Computed values

| compound | space group | functional | result |
|---|---|---|---|
| PdZn2O4 | P4122 | the study of doping limits (r²SCAN, against HSE06's band edges) | Fermi-level limit for hole doping, measured upward from the top of the valence band 1.33 eV; n-type doping limit below the CBM 0.33 eV; lower of the n-type and p-type doping limits 0.33 eV |
| BiLiO3 | R-3 | the study of doping limits (r²SCAN, against HSE06's band edges) | Fermi-level limit for hole doping, measured upward from the top of the valence band 2.09 eV; n-type doping limit below the CBM -0.73 eV |
| Ga4Se3S | P3m1 | the study of doping limits (r²SCAN+rVV10, against HSE06's band edges) | Fermi-level limit for hole doping, measured upward from the top of the valence band -0.79 eV |
| In6Mg6Li6Te17Se | P1 | the study of doping limits (r²SCAN, against HSE06's band edges) | Fermi-level limit for hole doping, measured upward from the top of the valence band 0.96 eV; n-type doping limit below the CBM 0.93 eV; lower of the n-type and p-type doping limits 0.93 eV |